C2H6 adsorbed on Ru(0001) / rev-vdW-DF2 (remark: this method missed its lab check on binding energies) / harmonic Gibbs free energy of adsorption at 10 Pa and 200 °C: 0.70 eV / harmonic Gibbs free energy of adsorption at 10 Pa and 300 °C: 0.89 eV / harmonic Gibbs free energy of adsorption at 10 Pa and 400 °C: 1.08 eV
cyclo[CH2CH2CH2CH2CH2CH2] adsorbed on Mo(321) / r²SCAN+rVV10//rev-vdW-DF2 (remark: the same calculation in rev-vdW-DF2 missed its lab check on binding energies) / harmonic Gibbs free energy of adsorption at 10 Pa and 200 °C: 0.28 eV / harmonic Gibbs free energy of adsorption at 10 Pa and 300 °C: 0.51 eV / harmonic Gibbs free energy of adsorption at 10 Pa and 400 °C: 0.74 eV